Calculated properties

| Compound | Space group | Case | Functional | Remark | Result |
|---|---|---|---|---|---|
| cadmium metaborate (CdB₂O₄) | No. 66 | under uniaxial strain of -0.8% in the [100] direction | r2SCAN meta-GGA | without LO-TO splitting | highest phonon wavenumber at q = 0 (without LO–TO splitting) 1253 1/cm |
| SrCuF₄ | No. 140 | - | PBEsol+SOC | - | net magnetization 0.17 μ_B/atom |
| Ca₂VAsO₇ | No. 8 | under uniaxial strain of -0.5% in the [100] direction | PET-MAD-S 1.6 (machine-learned potential) | - | cell volume per atom 14.5 Å³/atom |
| Sr₂AlO₃H | No. 107 | under biaxial strain of +1.5% in the (110) plane | MN12-L | - | computed bandgap energy 4.01 eV |
| Ta₂CrIr | No. 123 | - | r2SCAN meta-GGA | without LO-TO splitting | highest phonon wavenumber at q = 0 (without LO–TO splitting) 283 1/cm |
| Pd₃Si₂ | No. 166 | under biaxial strain of -2.4% in the (0001) plane | GGA-PBEsol | - | density of electronic states g(E) within roughly 0.2 eV on either side of the Fermi level 0.459 states/eV per atom; average in-plane stress (σxx + σyy)/2 (tensile > 0) -7.566 GPa |
| LiAgTaNbO₆ | No. 146 | - | GGA-PBEsol | - | Debye temperature (elastic) 415.1 K |
| Sc2AlGaN4 | C2/m | - | GGA-PBEsol | - | cell volume per atom 10.0 Å³/atom |
| AuNi₃ | No. 221 | - | HISS | without LO-TO splitting | highest phonon wavenumber at q = 0 (without LO–TO splitting) 263 1/cm |
| BaCd₄La | No. 216 | - | GGA-PBEsol | - | bulk modulus 46 GPa |
| Rb₂TlAsO₄ | No. 44 | - | r2SCAN meta-GGA | - | E_form -1.63 eV atom⁻¹ |
| aluminium monoselenide (AlSe) | No. 58 | - | r2SCAN+D4 | - | static εr 8.6 |
| InAl₃B₂P₆ | No. 156 | - | PET-OMat-S (machine-learned potential) | - | c44 41.03 GPa; ν_VRH 0.276; Vickers hardness (empirical model) 7.019 GPa; longitudinal acoustic velocity (polycrystalline average) 7.056 km s⁻¹; polycrystalline shear wave velocity 3.923 km s⁻¹; Debye temperature (elastic) 492.0 K |
| V₃Ge₂Sn | No. 44 | - | GGA-PBEsol | doubtful: it relaxed to a cell whose proportions differ from the given one's by over 8% | density of electronic states g(E) within roughly 0.2 eV on either side of the Fermi level 1.013 states/eV per atom; spin polarization P close to the Fermi level 7.16 %; maximum local spin moment 1.001 Bohr magnetons |
| NbIrGe | P-6m2 | - | HSE06 hybrid DFT | without LO-TO splitting | highest phonon wavenumber at q = 0 (without LO–TO splitting) 263 1/cm |
| CdY2Ag | P4/mmm | - | HSE06 hybrid DFT | - | E_form -0.38 eV atom⁻¹ |